According to RPA@r2SCAN, trigonal Ca$_{2}$CdO$_{3}$ (#164) (remark: doubtful: it includes the strain energy of another functional's geometry) has an energy of formation of -2.59 eV/atom.

According to rSCAN, cubic TiCu$_{3}$ (#225) (remark: doubtful: it includes the strain energy of another functional's geometry) has an energy of formation of -0.06 eV/atom.

According to DFT (PBEsol), CdAg3 (Cmcm) has an energy of formation of -0.04 eV/atom.

At the PBEsol+D3(BJ) level, monoclinic AuS (gold monosulfide) (#12) (remark: doubtful: it relaxed to a cell whose proportions differ from the given one's by over 8%) shows an energy of formation of -0.09 eV/atom.

According to PET-OMat-S (machine-learned potential), CdV2Se4 (C2/m) has an energy of formation of -0.63 eV/atom.

According to DFT (r2SCAN), BaPdMnGa (R3m) has an energy of formation of -0.47 eV/atom.

At the DFT-LDA level, monoclinic C$_{13}$H$_{10}$N$_{4}$Se$_{5}$ (#5) (remark: doubtful: it includes the strain energy of another functional's geometry) shows an energy of formation of 0.09 eV/atom.

According to DFT (PBEsol), orthorhombic Ba$_{2}$Bi$_{2}$O$_{5}$ (#46) has an energy of formation of -1.94 eV/atom.

At the DFT (PBEsol) level, monoclinic SrPt$_{2}$Zn$_{3}$ (#12) shows an energy of formation of -0.53 eV/atom.

According to DFT (PBEsol), CoNi4Ag3 (Cmmm) has an energy of formation of 0.28 eV/atom.

At the OFR2 level, tetragonal Fe$_{5}$GaAl$_{2}$ (#123) (remark: doubtful: it includes the strain energy of another functional's geometry) shows an energy of formation of -0.15 eV/atom.

At the PET-MAD-S 1.6 (machine-learned potential) level, monoclinic KScS$_{2}$ (#5) shows an energy of formation of -1.82 eV/atom.

According to LAK, HfZrSnSe6 (P3m1) (remark: doubtful: it includes the strain energy of another functional's geometry) has an energy of formation of -0.70 eV/atom.

According to DFT (r2SCAN), Pt2Ni3 (Immm) (remark: doubtful: it includes the strain energy of another functional's geometry) has an energy of formation of -0.11 eV/atom.

According to hybrid DFT (HSE06), tetragonal Co$_{2}$Al$_{2}$Cu$_{3}$ (#107) (remark: doubtful: it includes the strain energy of another functional's geometry) has an energy of formation of -0.21 eV/atom.

At the SevenNet-l3i5 (machine-learned potential) level, trigonal Nb$_{2}$Ti$_{4}$Co$_{3}$ (#164) shows an energy of formation of -0.10 eV/atom.

According to PET-OMat-S (machine-learned potential), monoclinic AgCuZnSnSe$_{4}$ (#5) (C2 ordering) has an energy of formation of -0.38 eV/atom.

According to MS-PBEl, cubic V$_{7}$Ge (#200) has an energy of formation of -0.20 eV/atom.

According to SevenNet-l3i5 (machine-learned potential), Al2LiAgO4 (P-6m2) has an energy of formation of -2.25 eV/atom.

According to hybrid DFT (HSE06), tetragonal ZrNbGa (#139) (remark: doubtful: it includes the strain energy of another functional's geometry) has an energy of formation of -0.52 eV/atom.

At the hybrid DFT (HSE06) level, Ba2BiInS5 (Cmc21) shows an energy of formation of -1.38 eV/atom.

At the hybrid DFT (HSE06) level, cubic TaAg$_{3}$ (#225) shows an energy of formation of 0.52 eV/atom.

At the PET-OMat-S (machine-learned potential) level, tetragonal LaFeGa$_{5}$ (#123) (remark: not the ground state) shows an energy of formation of -0.37 eV/atom.

At the AM05 level, hexagonal NbTe (niobium monotelluride) (#194) shows an energy of formation of -0.05 eV/atom.

At the MS-PBEl level, trigonal HfSnPt$_{3}$Se$_{10}$ (#156) (remark: doubtful: it includes the strain energy of another functional's geometry) shows an energy of formation of -0.53 eV/atom.

At the vdW-DF3-opt2 level, orthorhombic NaAu$_{3}$ZrTe$_{4}$ (#44) shows an energy of formation of -0.36 eV/atom.

According to DFT (PBEsol), Mo3Co4Ni5 (P4/mmm) has an energy of formation of 0.00 eV/atom.

At the DFT (r2SCAN) level, monoclinic Fe$_{2}$Cu$_{4}$SeS$_{3}$ (#8) shows an energy of formation of -0.13 eV/atom.

According to DFT-LDA, hexagonal Zr$_{4}$GeCdC$_{2}$ (#187) (remark: doubtful: it includes the strain energy of another functional's geometry) has an energy of formation of -0.75 eV/atom.

According to DFT (PBEsol), orthorhombic ordered In$_{0.875}$Al$_{0.125}$As (#38) has an energy of formation of -0.22 eV/atom.

According to MACE-MPA-0 (machine-learned potential), monoclinic ordered NiSe$_{1.5}$S$_{0.5}$ (#12) (C2/m-ordered, unlike-pair fraction 42%) (remark: doubtful: it includes the strain energy of another functional's geometry) has an energy of formation of -0.24 eV/atom.

According to MACE-MPA-0 (machine-learned potential), rhombohedral TlPrS$_{2}$ (#166) has an energy of formation of -1.45 eV/atom.